DFT results

monoclinic HfO2 [P21/c], interstitial B, net spin 1 μB at charge -2 and 0 μB at charge -3, in a metastable form at charge -3 by HSE06 (remark: one charge is never the lowest (negative U)) => mass-weighted displacement ΔQ between charge states -2 and -3 2.96 amu^½ Å, ΔR_max between charge states -2 and -3 0.15 Å
bare α-quartz SiO2(0001), closed by siloxane bridges, band of the antisymmetric Si-O stretch of O bonded to Hf and two Si (the lower in wavenumber of 2 such; one mode per cell) at the reacting site after the step HfCl4 → HfCl3* + Cl*, 1.4 nm² surface cell by rev-vdW-DF2 (remark: not checked against measurements; the product may have lower forms) => out-of-plane IR intensity per cell 3.9 km/mol
yttrium–palladium neutral-atom pair in isolation, lowest electronic state found, relative to the separated-atom limit by scalar-relativistic PBE0 (remark: not checked against measurements) => two-body interaction energy at 2.2 Å separation -2.793 eV
sinoite (Si2ON2), tantalum incorporated on the silicon sublattice by DD-RSH-CAM (remark: spin-orbit coupling matters here, and is left out; less sure for a partly filled d or f shell; a charge may not be stable; the host's gap may be too wide; this method missed its lab check) => trap level E_t − E_v (0/-1) 6.25 eV, trap depth E_c − E_t (0/-1) 1.86 eV, trap level E_t − E_v (-1/-2) 6.45 eV, trap depth E_c − E_t (-1/-2) 1.66 eV
amorphous In2O3, In atom (bonded to 5 O at 2.04 to 2.42 Å), undefected host, quenched structure no. 2 by r2SCAN (remark: such values missed their lab check, which had only other elements; a learned potential made the glass) => ¹¹⁵In NMR quadrupolar coupling parameter C_Q 119 MHz, quadrupole asymmetry parameter η 0.14
amorphous InGaZnO4 quenched at 3 K/ps, O atom (bonded to 3 In and 1 Ga; 2.99 Å from the defect) at interstitial H (charge -1; as a hydroxyl; nearest metals Ga at 2.4 Å, In at 2.5 Å, In at 2.8 Å, In at 3.2 Å and Zn at 3.3 Å) by HSE06 on r²SCAN geometries (remark: such values missed their lab check; a learned potential made the glass; it may ionize in a larger cell; metals trap two of the electrons, and in HSE06 such forms are almost never as stable as charge +1; includes a lasting rearrangement of the glass; the sign means little, as η is near 1) => NQCC C_Q for ¹⁷O -1.17 MHz
an extra Na atom in amorphous In2O3, charge +1, mean over cells by PBEsol on r²SCAN geometries (remark: not checked against measurements; a learned potential made the glass) => E_m for migration 10 Å away from the lowest-energy site 2.02 eV
V_O in an W(110)/a-SiO2/W(110) stack with 1.8 extra O atoms per nm², distance to the outermost electrode plane 6.0 Å, interface 2, in am-SiO2, coordination 2 Si, sheet density 8.8×10¹³ cm⁻² by HSE06 (remark: one site in one model; not checked against measurements) => E^f at E_F of the metal electrode, vs. O2 molecules 5.44 eV, scavenging energy for moving this site's O to an interstitial site inside the electrode (negative = favourable) 6.30 eV, segregation energy of this site's O to the nearer interface (negative = segregation favored) 1.64 eV
cubic SrTiO3, interstitial ruthenium by DD-RSH-CAM (remark: a lower state may be missing; a charge may not be stable; this method missed its lab check on levels) => E_ZPL (hole capture, initial charge +2) 2.55 eV, Franck-Condon shift d_FC for capture of a hole by a center of charge +2 1.18 eV, mean phonon energy ħω for hole capture at q = +2 74 meV, Huang–Rhys factor S (lower bound, hole capture, q = +2) 16.1, classical barrier for nonradiative hole capture in charge state +2 0.39 eV, peak photon energy emitted if hole capture by the +2 charge state is radiative 1.36 eV
Fe_6 cluster on monolayer WSe2, adsorption only, no surface reaction by rev-vdW-DF2 (remark: the same calculation in r2SCAN+rVV10 missed its lab check; a much lower form may have been missed) => energy of the heaped or upright form less the flat-lying form -1.52 eV
hexagonal La2O3 [P-3m1], Zn on La's site, net spin 2 μB at charge +1 and 1 μB at charge 0 by HSE06 (remark: the same atoms are lower as another defect; such energies were too low in their lab check) => vertical luminescence energy for conduction-band electron capture, initial defect charge +1 3.45 eV
bare GaAs(110), C atom (bonded to H, N and C; one of 2 alike) of intact adsorbed pyridine, coverage 0.74 per nm² by r²SCAN ΔSCF on r²SCAN+rVV10 geometries (remark: not checked against measurements) => initial-state part of the C 1s shift (relative to C bonded to H, N and C in gaseous pyridine) 1.76 eV